compound & system & method & remark & result \\
\hline
single gas-phase pair of neutral Na and Pd atoms & lowest state found, positive when the dipole vector (− to +) points toward Pd & scalar-relativistic r2SCAN & - & dipole moment at R = 1.1 Å 1.88 D; dipole moment at R = 1.2 Å -1.72 D; dipole moment at R = 1.3 Å -2.81 D; dipole moment at R = 1.4 Å -3.15 D; dipole moment at R = 1.5 Å -3.24 D; dipole moment at R = 1.6 Å -3.28 D \\
gaseous Ru(NH3) & name: ammineruthenium & ωB97M-V without VV10//ωB97X-D3(BJ) & a ground state's spin is unsure & dipole moment 5.04 D \\
single gas-phase pair of neutral V and Bi atoms & lowest state found, positive when the dipole vector (− to +) points toward Bi & scalar-relativistic r2SCAN & - & dipole moment at R = 0.7 Å -2.53 D; dipole moment at R = 0.8 Å -2.28 D; dipole moment at R = 0.9 Å -2.84 D; dipole moment at R = 1 Å -4.04 D; dipole moment at R = 1.1 Å -4.74 D; dipole moment at R = 1.2 Å -1.41 D \\
an isolated pair of neutral Cl and K atoms & lowest electronic state found, positive if the K end is positive & scalar-relativistic r2SCAN & - & dipole moment at R = 1 Å 0.80 D; dipole moment at R = 1.1 Å 0.70 D; dipole moment at R = 1.2 Å 0.61 D; dipole moment at R = 1.3 Å -0.44 D; dipole moment at R = 1.4 Å 0.66 D; dipole moment at R = 1.5 Å 1.54 D \\
gaseous Si(OMe)3(OPh) & name: trimethoxy(phenoxy)silane & ωB97M-V without VV10//ωB97X-D3(BJ) & - & dipole moment 0.80 D \\
gaseous RuH(OSi(NH2)3)(cymene) & cymene: p-cymene & ωB97X-D3(BJ) & - & dipole moment 4.09 D \\
an isolated pair of neutral B and Si atoms & lowest electronic state found, positive if the Si end is positive & scalar-relativistic r2SCAN & - & dipole moment at R = 1.3 Å 0.26 D; dipole moment at R = 1.4 Å 0.29 D; dipole moment at R = 1.5 Å 0.01 D; dipole moment at R = 1.6 Å 0.10 D \\
gaseous Ru(C6H6)(cod) & cod: 1,5-cyclooctadiene & PBE0-D3(BJ) & - & dipole moment 2.04 D; HOMO energy level -5.37 eV; theoretical frontier orbital energy gap 4.85 eV; zero-point energy (ZPE) 749.0 kJ mol⁻¹; S°(298 K) 454 J/(mol K); ω of the strongest IR band (harmonic) 2993 1/cm \\
gaseous RhCp(vtms)(CO) & vtms: vinyltrimethylsilane & PBE0-D3(BJ) & - & dipole moment 1.80 D; HOMO energy level -5.88 eV; theoretical frontier orbital energy gap 5.12 eV; zero-point energy (ZPE) 653.3 kJ mol⁻¹; S°(298 K) 555 J/(mol K); ω of the strongest IR band (harmonic) 2088 1/cm \\
gaseous Hf(CH2SiH2CH2SiH2CH3)(CH3)Cp2 & - & ωB97X-D3(BJ) & - & dipole moment 1.58 D \\
gaseous Hf(CH3O)3(SiH3) & - & ωB97X-D3(BJ) & - & dipole moment 4.14 D \\
single gas-phase pair of neutral Si and Au atoms & lowest state found, positive when the dipole vector (− to +) points toward Au & scalar-relativistic r2SCAN & - & dipole moment at R = 0.6 Å 1.44 D; dipole moment at R = 0.7 Å 2.55 D; dipole moment at R = 0.8 Å 2.91 D; dipole moment at R = 0.9 Å 0.60 D; dipole moment at R = 1 Å 0.24 D; dipole moment at R = 1.1 Å 0.04 D \\
gaseous Ta(NtBu)(NEtMe)2 & name: (tert-butylimido)bis(ethylmethylamido)tantalum & ωB97M-V without VV10//ωB97X-D3(BJ) & - & dipole moment 2.53 D \\
gaseous Ti(NEtMe)3 & name: tris(ethylmethylamido)titanium & ωB97M-V without VV10//ωB97X-D3(BJ) & - & dipole moment 0.04 D \\
gaseous Ag(PMe3) & name: (trimethylphosphine)silver & ωB97M-V without VV10//ωB97X-D3(BJ) & - & dipole moment 5.89 D \\
an isolated pair of neutral As and I atoms & lowest electronic state found, positive if the I end is positive & scalar-relativistic r2SCAN & - & dipole moment at R = 2.2 Å 0.54 D; dipole moment at R = 2.4 Å -0.19 D \\